DFT results

Formula; Case; Functional; Remark; Result
amidinate ligand loss (Al(Me-amd)Cl* → AlCl* + Me-amd*) on the Al/Sc termination of Al3Sc(111); Me-amd: N,N'-dimethylacetamidinate; optB88-vdW//rev-vdW-DF2; the same calculation in rev-vdW-DF2 missed its lab check; forward barrier E_a,fwd, referenced to the adsorbed reactant 0.37 eV
amorphous HfO2 with 6.7 OH per 100 Å² of surface; reaction OH* + EtOH → OEt* + H2O (EtOH = ethanol), 1.19 nm² slab cell, gas phase at 10 Pa; transition-state theory on r2SCAN+rVV10; "this method missed its lab check on sticking probabilities; one patch of a glass that a learned potential made"; "log10 of the net rate per site in s⁻¹ at 150 °C, ignoring competing reactions 4.2; log10 of the net rate per site in s⁻¹ at 250 °C, ignoring competing reactions 4.3; log10 of the net rate per site in s⁻¹ at 350 °C, ignoring competing reactions 4.1; log10 of the net rate per site in s⁻¹ at 450 °C, ignoring competing reactions 3.9"
gas-phase reaction LaCp2(hmds) → LaCp2 + hmds; hmds: bis(trimethylsilyl)amido; PBE0-D3(BJ); not checked against measurements; "bond dissociation energy at 298 K (as an enthalpy) 450.4 kJ/mol; entropy of reaction at 298 K and 1 bar 212 J/(mol K)"
gas-phase dissociative electron attachment e⁻ + SiH2Ph → SiH2⁻ + Ph; -; r2SCAN-D4//ωB97X-D3(BJ); not checked against measurements; thermodynamic threshold (T = 0 K) 2.03 eV
gas-phase reaction NI2 → NI + I; -; a collision-limit estimate on ωB97M(2)//PBE0-D3(BJ); not checked against measurements; "log10(k∞,max/s⁻¹) at 200 °C 1.7; log10(k∞,max/s⁻¹) at 300 °C 4.1; log10(k∞,max/s⁻¹) at 400 °C 5.8"
gas-phase reaction CH3NC(CH3)NCO → CH3NCCH2 + NHCO; -; rev-vdW-DF2//PBE0-D3(BJ); not checked against measurements; molar reaction enthalpy at 298 K 116.2 kJ/mol
tetragonal P4mm KNbO3(001) ferroelectric capacitor with Pt(001) electrodes under short-circuit boundary conditions; 17 cation planes thick, ending in KO, fcc Pt strained to fit the film, abrupt single-domain model, planes counted from the interface that the polarization points away from; r2SCAN+rVV10; not checked against measurements; "layer-projected DOS at the Fermi energy, cation layer 7 1.9e-06 per eV per cation; layer-projected DOS at the Fermi energy, cation layer 8 2.3e-05 per eV per cation; layer-projected DOS at the Fermi energy, cation layer 9 1.7e-07 per eV per cation; layer-projected DOS at the Fermi energy, cation layer 10 3.8e-05 per eV per cation; layer-projected DOS at the Fermi energy, cation layer 11 6.2e-07 per eV per cation; layer-projected DOS at the Fermi energy, cation layer 12 0.00035 per eV per cation"
gas-phase reaction Mg(acac)2(NHMe2) → Mg(acac)2 + HNMe2; acac: acetylacetonato; a collision-limit estimate on PBE0-D3(BJ); not checked against measurements; "log10(k∞,max/s⁻¹) at 200 °C 10.7; log10(k∞,max/s⁻¹) at 300 °C 12.0; log10(k∞,max/s⁻¹) at 400 °C 12.8"
O vacancy near the amorphous HfO2/amorphous Al2O3 interface; 0.9 Å into the amorphous HfO2 from interface 1, total charge 0, reaction: among the atoms of the O vacancy + H2, a step that breaks Hf-H, Hf-H and Al-H and forms Hf-H, Hf-H and Al-H; HSE06 hybrid DFT; "one path at one site in one model; a more direct path may be much lower; not checked against measurements"; ΔE_TS vs. neutral site + H2(g) 0.98 eV
diffusion of the Cu self-interstitial along the (211) twin boundary in θ-CuAl2; -; DFT (PBEsol); not checked against measurements; ΔE_seg (reference: same defect in bulk CuAl2, negative = segregation favored) -0.78 eV
amorphous oxide of Ga and Zn in the atomic ratio 5:1; "O atom (bonded to 3 Ga; 2.55 Å from the defect) at interstitial H (charge -1; as H on metal; nearest metals Ga at 1.6 Å, Ga at 2.5 Å, Ga at 2.8 Å, Ga at 3.0 Å and Ga at 3.3 Å)"; r2SCAN meta-GGA; "not checked against measurements; a learned potential made the glass; usually not the lowest form at this charge; without the cell's charged background, about 0.2 eV higher per unit of positive charge; with the core hole its sign may differ"; "O 1s binding energy shift in the initial-state approximation, relative to the O mean in the pristine film -0.14 eV; O 1s BE shift (initial state only, same atom, defective minus pristine) 0.08 eV"
monoclinic (P21/c) HfO2 with N on 3.12% of the anion sites and F on 3.12% of the anion sites; σ = 0, Hf32O60N2F2 supercell; DFT-LDA; -; "mean strain-clamped static permittivity, electronic plus ionic 17.3; ε_min^S (static, smallest principal value) 14.5; intermediate principal value of the clamped static dielectric tensor 18.1; largest eigenvalue of the static dielectric tensor at fixed strain 19.2"
H-terminated Si(100)-(2×1) (one H per dimer atom); "C atom (in C5H5Mg; bonded to H, 2 C and Mg; one of 5 alike) of the adsorbed product of the step Si-H* + MgCp2 → Si-Mg(C5H5)* + CpH, 0.85 nm⁻² coverage"; HSE06 ΔSCF on r2SCAN+rVV10 geometries; "not checked against measurements; the product may have lower forms"; C 1s CLS (zero at C attached to H, 2 C and Mg in gas-phase Mg(Cp)2) -0.44 eV
ideal flat Al-terminated RuAl(210) surface in the CsCl-type phase, free of adsorbates; 1×1 surface unit cell; r2SCAN + Boltzmann transport; this method missed its lab check on pure metals; "1 − p, with p the Fuchs specularity parameter (0 for specular reflection) 0.568; current-direction-averaged slope of film resistivity versus inverse thickness per surface, thick-film limit 5.74 μΩ cm nm; one surface's contribution to (ρ − ρ_0)d in a thick film with current along [001] 1.05 μΩ cm nm; one surface's contribution to (ρ − ρ_0)d in a thick film with current along [1-20] 10.42 μΩ cm nm; fraction of drift momentum lost in electron scattering, 1 - p, before relaxation (0 if specular) 0.589; surface-scattering contribution to the resistivity–thickness product per surface, thick-film limit, for fully diffuse scattering (p = 0) 10.10 μΩ cm nm"
Ag solute at the Σ9 (111)/(-1-15)[1-10] asymmetric tilt GB in fcc Cu; one Cu atom replaced by solute per 1.00 nm² of GB, 1.0 Å from the boundary plane; r2SCAN meta-GGA; this method missed its lab check; E_seg relative to a substitutional site in bulk Cu (negative if bound) -0.33 eV
amorphous SiO2 with 4.1 OH per 100 Å² of surface; "reaction O-H* + Hf(NEtMe)4 → O-Hf(NEtMe)3* + HNEtMe (Hf(NEtMe)4 = tetrakis(ethylmethylamido)hafnium) at a full inhibitor layer of acetic acid (bound by AcOH + OH* → C2H3O2* + H2O; 3.4 per nm²), less one molecule per cell,, A = 1.45 nm² per cell"; ωB97M-V//r2SCAN+rVV10; "not checked against measurements; one patch of a glass that a learned potential made; the separated products may be too high; the slab has a lower form"; energy of the separated products relative to the separated reactants -1.58 eV